{"formula": "Ba2BiNbO6", "sg": "R-3", "xc": "r²SCAN", "net moment [μB per atom]": 0.00}
{"formula": "Ti4AlSi7", "sg": "I-4m2", "xc": "r²SCAN", "net moment [μB per atom]": 0.00}
{"formula": "HfTaPb5Te", "sg": "P4/nmm", "xc": "r2SCAN+rVV10", "net moment [μB per atom]": 0.00}
{"formula": "Li3CoNi3Al7", "sg": "R-3", "xc": "r²SCAN", "net moment [μB per atom]": 0.00}
{"formula": "CsBSe2", "sg": "C2/c", "xc": "r²SCAN", "net moment [μB per atom]": 0.00}
{"formula": "CsCo2Se2", "sg": "I4/mmm", "xc": "GGA-PBEsol", "remark": "the magnetic order is undecided", "net moment [μB per atom]": 0.34}
{"formula": "1T-Sc2CCl2", "sg": "P-3m1", "xc": "rev-vdW-DF2", "net moment [μB per atom]": 0.00}
{"formula": "NaYNi2O4", "sg": "P4/mmm", "xc": "r²SCAN", "net moment [μB per atom]": 0.00}
{"formula": "SrNiGe2", "sg": "Cmcm", "xc": "r²SCAN", "net moment [μB per atom]": 0.00}
{"formula": "C15 MgZn2", "sg": "Fd-3m", "xc": "r²SCAN", "net moment [μB per atom]": 0.00}
{"formula": "SnOBr2", "sg": "Immm", "xc": "r2SCAN+rVV10", "net moment [μB per atom]": 0.00}
{"formula": "ThPd2Ge2", "sg": "P4/nmm", "xc": "r²SCAN", "net moment [μB per atom]": 0.00}
{"formula": "ScPd3B", "sg": "Pm-3m", "xc": "r²SCAN", "net moment [μB per atom]": 0.00}
{"formula": "CsCdSb", "sg": "P4/nmm", "xc": "r2SCAN+rVV10", "net moment [μB per atom]": 0.00}
{"formula": "Pd2InAl", "sg": "Fm-3m", "xc": "r²SCAN", "net moment [μB per atom]": 0.00}
{"formula": "K2Au", "sg": "I4/mmm", "xc": "GGA-PBE", "net moment [μB per atom]": 0.00}